Calculations on a phosphorus atom occupying a silicon lattice site in zircon-type HfSiO₄ (charge -1, atom: P with 3 O at 1.57 to 1.59 Å and 1 Si at 2.31 Å, part of the defect) with r2SCAN ΔSCF (remark: such values missed their lab check, which had only other elements) yield a P 2p core-level shift with respect to P_Si in the +1 charge state of -2.78 eV, an initial-state contribution to the P 2p core-level shift relative to substitutional P on the Si site in charge state +1 of -2.45 eV and a final-state contribution to the P 2p core-level shift relative to P on the Si site in charge state +1 of -0.33 eV.

Calculations on a Zn atom (neighbours O at 1.87, 1.96 and 1.98 Å; nearest metal In at 3.19 Å; 2.28 Å from the defect) at an O vacancy (charge +2; the missing O was bonded to 2 In and 2 Zn; nearest metals Zn at 2.3 Å, In at 2.3 Å, In at 2.4 Å, Zn at 2.9 Å and Zn at 3.2 Å) in In-Ga-Zn oxide (amorphous, 1:1:2 metal atomic ratio) with LAK ΔSCF on r2SCAN geometries (remark: not checked against measurements; a learned potential made the glass; includes a lasting rearrangement of the glass; without the cell's charged background, about 0.2 eV higher per unit of positive charge) yield a Zn 2p binding energy relative to the average for zinc in the defect-free film of 1.02 eV.

With LAK on r2SCAN geometries, we obtain for a Zn atom (bonded to 4 O; 3.09 Å from the defect) at an O vacancy holding one H (charge +1; as H on metal; the missing O was bonded to 3 In; nearest metals In at 2.1 Å, In at 2.2 Å, In at 2.5 Å, Zn at 3.1 Å and Zn at 3.1 Å) in amorphous In-Zn mixed oxide with a molar In-to-Zn ratio of 2:1 (remark: such values missed their lab check; a learned potential made the glass) a C_Q (e²qQ/h) of ⁶⁷Zn of 26.6 MHz.

With DLPNO-CCSD(T)/CBS//B3LYP-D4 plus ωB97M-V/SMD solvation, we obtain for HF etching of the B–N bond of B(NH₂)₂–NHB(NH₂)₂ in water, a cluster representation of boron nitride (extra explicit waters: 3, etchant: 1 M, mechanism: associative) (remark: this method missed its lab check) a Gibbs free energy of the reactant complex relative to the separated reactants at 25 °C of 14.2 kJ/mol, a Gibbs free energy of the first transition state (B-F bond formation) relative to the separated reactants at 25 °C of 43.2 kJ/mol, a relative free energy ΔG of the adduct IM1 at 25 °C (separated reactants taken as zero) of -10.2 kJ/mol, a G_rel of intermediate 2 (adduct, 25 °C, reference: reactants at infinite separation) of 33.7 kJ/mol, a relative free energy ΔG of the adduct INT3 at 25 °C with the separated reactants as reference of 13.3 kJ/mol and a ΔG(isolated reactants → B–N cleavage TS4) at 25 °C of 30.5 kJ/mol.

With r2SCAN+rVV10, we obtain for a cluster of 5 Mg atoms on the bare GaAs(110) surface (most stable three-dimensional or standing geometry) a d_min(Mg-Mg) in the cluster of 2.95 Å, a shortest distance to a surface Ga atom of 2.67 Å, a net Hirshfeld spin moment of the cluster of 0.1 μB and an E_adh (vs. isolated cluster at its as-adsorbed geometry, positive if bound) of 5.70 eV.

With PBEsol on HSE06 geometries, we obtain for a pair made of an yttrium atom occupying a hafnium lattice site and a lanthanum atom occupying a hafnium lattice site in HfZrO₄ in Pc (polar orthorhombic phase, Hf and Zr in alternate (001) planes, charge -1, spin 1/2, about C1 symmetry, nucleus: Zr with 7 O at 2.04 to 2.30 Å, 4.04 Å from the atom with the most spin) (remark: this charge is never the stable one; the isotropic part lacks core polarization) an axial hyperfine parameter b of ⁹¹Zr (defined by A∥ = a + 2b) of -5.81 MHz.

With optB88-vdW//rev-vdW-DF2, we obtain for the reaction Mo((CH3)3CN)2(N(CH3)2)2* → Mo((CH3)3CN)(N(CH3)2)2* + (CH3)3CN* on Si-terminated tetragonal MoSi2(112) precovered with 4.8 H per nm² (1.65 nm² surface supercell) (remark: the same calculation in rev-vdW-DF2 missed its lab check on clean surfaces' barriers; the clean surface was searched harder than the layer; the clean surface's value is doubtful) a change in transition-state energy from the clean surface, with both energies relative to the gas of 0.17 eV.

Calculations on a loss peak (mostly the O-H stretch of hydrogen-bonded OH bonded to Si) in the infrared difference spectrum (after less before, reacting groups only, field normal to the surface, 20 cm-1 line width) of the step O-MoOCl3* + H → O-MoOCl2* + HCl (earlier: MoOCl4 binds at O-H and loses Cl as HCl) on hydroxylated α-cristobalite SiO₂(101) (single silanols, 4.9 OH/nm²) (1.6 nm² supercell) with r2SCAN+rVV10 (remark: not checked against measurements; the product may have lower forms) yield a decrease in IR intensity per cell (single-line equivalent, matched by peak height) of 130 km/mol.